compound  space group  case  theory  remark  result
AgRb3Br4  Pm-3m  -  DFT (LDA)  doubtful  hole mass (harmonic mean over directions) 0.932 m_e
B2AsSb  R3m  -  DFT-PBEsol  -  hole mass (harmonic mean over directions) 0.223 m_e; shear modulus (Hill average) 101.4 GPa; Young's modulus (Hill average) 236.7 GPa; elastic constant C11 260.9 GPa; elastic constant C12 50.36 GPa
InI  Cmcm  at 4 gigapascals  DFT-PBEsol  -  hole mass (harmonic mean over directions) 0.099 m_e; shear modulus (Hill average) 16.84 GPa; Young's modulus (Hill average) 44.54 GPa; Poisson's ratio (Hill average) 0.323; longitudinal speed of sound in a polycrystal 3.122 km/s
WSeTe  R3m  -  PBE+D3(BJ)  -  hole mass (harmonic mean over directions) 0.959 m_e
Mg2CaSb2  P-3m1  biaxially strained by -1% in the (0001) plane  mBJ  -  hole mass (harmonic mean over directions) 0.283 m_e
B1 KH  -  -  DFT (LDA)  -  hole mass (harmonic mean over directions) 0.920 m_e; shear modulus (Hill average) 12.88 GPa; Young's modulus (Hill average) 31.29 GPa; elastic constant C11 41.90 GPa; elastic constant C12 6.48 GPa; elastic constant C44 10.39 GPa
ordered Mg0.5Zn0.5O  P-6m2  (0001) biaxial strain, ε∥ = -3%, ε⊥ = 0  DFT-PBEsol  -  hole mass (harmonic mean over directions) 0.984 m_e; energy relative to the unstrained cell 25.45 meV/atom; mean in-plane stress, positive in tension -12.25 GPa
BaLiAs  P6_3/mmc  -  DFT-PBEsol  -  hole mass (harmonic mean over directions) 0.194 m_e; shear modulus (Hill average) 29.05 GPa; Young's modulus (Hill average) 69.86 GPa; elastic constant C11 82.46 GPa; elastic constant C12 16.91 GPa